Computed values

Calculations on a (010) slab of PtCoSi2 in No. 26 (17.7 Å film) with DFT (r2SCAN) yield a work function Φ of 4.72 eV.
Calculations on the (010) surface of Pt2GeSi in P21/m (5.5 Å film) with DFT (PBEsol) yield a work function Φ of 4.71 eV.